Simulation summary

With harmonic transition-state theory on RPBE//rev-vdW-DF2, we obtain for the reaction cyclo[CH(CH(CH3)2)CH2CH2CH(CH3)CH2CH2]* → cyclo[C(CH(CH3)2)CH2CH2CH(CH3)CH2CH2]* + H* on Ru(10-11) (remark: a lower path, on which other bonds change too, may exist; the reactant is unbound in this method, so this means little) a log10 of the forward rate coefficient in s⁻¹ at 200 °C of -4.5, a log10 of the forward rate coefficient in s⁻¹ at 300 °C of -1.5 and a log10 of the forward rate coefficient in s⁻¹ at 400 °C of 0.6.

With harmonic transition-state theory on r2SCAN+rVV10//rev-vdW-DF2, we obtain for the conversion of adsorbed CH<sub>3</sub>CH<sub>2</sub>C(O)CHCHCCH and adsorbed oxygen into adsorbed CH<sub>3</sub>CHC(O)CHCHCCH and adsorbed OH on Mo(110) (remark: the same calculation in rev-vdW-DF2 missed its lab check on barriers; the barrier may be too low, as DFT didn't follow the whole path) a log10 k<sub>fwd</sub> (s⁻¹ per site, unit coverages) at 200 °C of -3.4, a log10 k<sub>fwd</sub> (s⁻¹ per site, unit coverages) at 300 °C of -0.6, a log10 k<sub>fwd</sub> (s⁻¹ per site, unit coverages) at 400 °C of 1.5 and a log10 of the reverse reaction rate per site in s⁻¹ at unit coverages and 300 °C of 5.4.